Task: estimate the r²SCANh result for CaAl<sub>9</sub>Bi<sub>2</sub>Sb<sub>7</sub>Te [R3m].
Answer: calculated min. direct gap 1.55 eV, volumetric mass density 4.63 g/cc and energy relative to competing phases 37 meV per atom

Q: What does DFT (r2SCAN) give for the (131) surface of Tl2Sr2O5 [Cmc21]?
A: The γ<sub>surf</sub> is 0.65 J m⁻².

Q: What does r²SCAN+U give for Mg<sub>4</sub>VO<sub>5</sub> [P6<sub>3</sub>/mmc]?
A: The volumetric mass density is 4.01 g/cc and the energy relative to competing phases is 6 meV per atom.

Task: estimate the DFT (r2SCAN) result for Ba<sub>4</sub>ZrN<sub>4</sub> [P-1].
Answer: incompressibility 56 GPa

Q: What does DFT (r2SCAN) give for MnFeB<sub>6</sub> [Cm]?
A: The incompressibility is 259 GPa.

Q: What does DFT (r2SCAN) give for In<sub>3</sub>S<sub>4</sub> [C2/m]?
A: The charge-current spin polarization P<sub>j</sub> (majority spin positive) is 0.00 %, the smallest unscreened plasma frequency for any polarisation direction is 1.39 eV, the maximum plasma frequency over all directions is 4.23 eV, the resistivity–mean free path product is 34.1 10⁻¹⁶ Ω m², the minimum ρλ over the transport axes is 22.8 10⁻¹⁶ Ω m² and the highest ρλ among the transport axes is 200.9 10⁻¹⁶ Ω m².

Q: What does DFT (r2SCAN) give for MgHf<sub>4</sub>TiCo<sub>5</sub>Sb<sub>5</sub>Te [P3m1]?
A: The volumetric mass density is 9.37 g/cc, the energy relative to competing phases is 93 meV per atom and the crystal binding energy relative to isolated atoms is 4.78 eV/atom.

Task: estimate the DFT (r2SCAN) result for beryllium silicate [I-42m].
Answer: net magnetization 0.00 μB per atom

Task: estimate the DFT (r2SCAN) result for Li<sub>2</sub>CuVS<sub>4</sub> [Pma2].
Answer: net magnetization 0.00 μB per atom

Q: What does DFT (r2SCAN) give for CaZr<sub>4</sub>P<sub>5</sub> [R-3m]?
A: The volumetric mass density is 4.76 g/cc, the energy relative to competing phases is 14 meV per atom, the crystal binding energy relative to isolated atoms is 5.69 eV/atom and the DOS(E<sub>F</sub>) is 0.37 per eV per atom.

Q: What does DD-RSH-CAM give for AlVO4 [C2/m]?
A: The calculated DD-RSH-CAM minimum direct gap minus fundamental gap is 0.07 eV.

Q: What does DFT (r2SCAN) give for the (102) surface of (SF3)(BF4) [Pnma]?
A: The γ<sub>surf</sub> is 0.07 J m⁻².

Task: estimate the hybrid DFT (HSE06) result for SrRu2H6 [Pnma].
Answer: calculated E<sub>gap</sub> 1.81 eV

Task: estimate the hybrid DFT (HSE06) result for zinc sulfide [P6<sub>3</sub>/mmc].
Answer: calculated E<sub>gap</sub> 2.56 eV
Experiment gives ZnS (phase not stated) a band gap of 3.7 eV (bulk).

Task: estimate the hybrid DFT (HSE06) result for AlSiHSe [P-3m1].
Answer: calculated min. direct gap 2.57 eV

Q: What does r²SCAN+rVV10 give for LiTi4Ru6SnSb3 [R3m]?
A: The smallest principal value of the conduction-band effective mass tensor is 0.84 mₑ, the maximum directional electron effective mass is 1.05 mₑ, the vertical energy gap from the conduction band edge to the next band up is 0.21 eV, the minimum CB to CB+1 separation ΔE<sub>min</sub> around the CBM is 0.10 eV, the absolute CBM offset between spin channels is 0.00 eV and the minimum eigenvalue of the hole effective-mass tensor is 0.47 mₑ.